Computed values

Formula  Space group  Method  Result
tetragonal MnCoRb2O4  I-4  r²SCAN+U  largest atomic moment 3.06 μB; magnetisation 0.00 T; size of the spin polarisation at Fermi level 100 %
orthorhombic AlNi2NaO4  Cmmm  r²SCAN+U  largest atomic moment 1.66 μB; magnetisation 0.00 T; lead of parallel spins over the best other order -105.8 meV per magnetic atom